Task: estimate the PBEsol result for ZrPdAuPb (F-43m).
Answer: ΔHf -0.40 eV/atom

Task: estimate the r2SCAN result for Be5STe4 (Imm2).
Answer: hole effective mass (harmonic mean over directions) 0.351 m_e

Task: estimate the MS-B86bl result for trigonal AlIn₃NSb₃ (P3m1) (on the lattice of In3AlNAs3).
Answer: electronic DOS in a window of about ±0.2 eV centered on the Fermi energy 0.143 states/eV per atom

Task: estimate the MACE-MPA-0 (machine-learned potential) result for tetragonal Al₅CuTi₄ (P4/mmm).
Answer: K0 127 GPa

Q: What does HSE06 give for tetragonal In₄LiY₅ (P4/mmm) (+2.4% uniaxial strain along [100])?
A: The electronic DOS in a window of about ±0.2 eV centered on the Fermi energy is 0.453 states/eV per atom.

Task: estimate the PBEsol result for AgCd2AlSe4 (I-42m).
Answer: ΔHf -0.57 eV/atom

Task: estimate the r2SCAN result for La3Ag2NiGa2Sn (Imm2).
Answer: cell volume per atom 23.3 Å3/atom

Q: What does r2SCAN give for rhombohedral Ga₆InSb₅As₂ (R3m) (+3% biaxial strain in the (0001) plane)?
A: The electronic DOS in a window of about ±0.4 eV centered on the Fermi energy is 0.061 states/eV per atom, the strain-induced change in total energy is 18.15 meV per atom and the mean in-plane normal stress in the tension-positive convention is 3.361 GPa.

Task: estimate the LDA result for MnAgF6 (R-3).
Answer: largest atomic spin magnetic moment 2.399 μ_B

Task: estimate the vdW-DF-cx result for tetragonal Al₂Co₂RhRuTi₂ (P-4m2).
Answer: magnetic moment 0.00 μ_B/atom

Q: What does r2SCAN give for tetragonal Au₂Pd₉W (I4/mmm)?
A: The ρ is 13.80 g cm⁻³, the mean NN distance is 2.713 Å, the unit-cell edge length a is 5.640 Å, the length of lattice vector c is 23.23 Å and the W-site bond length averaged over the 12 nearest neighbours is 2.740 Å.

Q: What does r2SCAN give for monoclinic Al₃GaP₂Sb₂ (Cm)?
A: The cell volume per atom is 24.6 Å3/atom.

Task: estimate the PBEsol result for tetragonal BiLa₂As (P4/mmm).
Answer: ΔHf -1.23 eV/atom

Q: What does r2SCAN give for orthorhombic SnZnCu₂S₄ (Ama2)?
A: The electronic DOS in a window of about ±0.4 eV centered on the Fermi energy is 0.279 states/eV per atom.

Task: estimate the PBEsol result for hexagonal PbPt₂Ge₂ (P6₃/mmc).
Answer: c33 191.6 GPa, c44 40.64 GPa, VRH Poisson's ratio 0.368, polycrystalline P-wave velocity 3.631 km s⁻¹, polycrystalline transverse sound velocity 1.657 km s⁻¹ and Debye temperature derived from elastic moduli 206.5 K

Task: estimate the HSE06+D3 result for orthorhombic C₄H₁₀NO₅Re (Pca2₁) (at 1.5 GPa).
Answer: computed smallest direct gap 5.206 eV

Q: What does PBEsol give for tetragonal Zn₄PbTe₅ (I-4m2)?
A: The cell volume per atom is 30.9 Å3/atom.

Task: estimate the MACE-MPA-0 (machine-learned potential) result for rhombohedral ScSiO (R-3m).
Answer: c44 57.82 GPa, VRH Poisson's ratio 0.228, polycrystalline P-wave velocity 6.268 km s⁻¹, polycrystalline transverse sound velocity 3.720 km s⁻¹ and Debye temperature derived from elastic moduli 498.8 K

Task: estimate the HISS result for tetragonal SnNd₂LaO (P4/mmm) (+2% biaxial strain in the (001) plane, other dimensions held) (remark: doubtful: the cells may be in different spin or electronic states, so their differences needn't come from the stated change).
Answer: largest atomic spin magnetic moment 3.094 μ_B

Q: What does PBEsol+U give for tetragonal Mg₄Y₃Sr (P4/mmm)?
A: The cell volume per atom is 28.3 Å3/atom.

Task: estimate the r2SCAN result for CrIr3 (Cmcm).
Answer: computed Eg 0.00 eV

Task: estimate the PBEsol result for Ruddlesden–Popper Cr₃Sr₄O₁₀ (-0.8% biaxial strain in the (001) plane) (remark: not the ground state).
Answer: electronic DOS in a window of about ±0.4 eV centered on the Fermi energy 0.454 states/eV per atom, spin polarization near the Fermi level 83.20 %, largest atomic spin magnetic moment 1.810 μ_B, strain-induced change in total energy 1.319 meV per atom and mean in-plane normal stress in the tension-positive convention -2.392 GPa

Q: What does vdW-DF-cx give for tetragonal Al₄Cr (I4/m) (spins alternating (001) planes)?
A: The computed Eg is 0.00 eV.

Q: What does r2SCAN give for orthorhombic PdZr₂Si₂ (Immm)?
A: The ΔHf is -0.98 eV/atom.